Simulation summary

Compound	Symmetry	Functional	Bulk elastic modulus [GPa]
CHf2N3Ti2	Imm2	GGA-PBEsol	273
CuIn3P2S2	P-4m2	LDA	74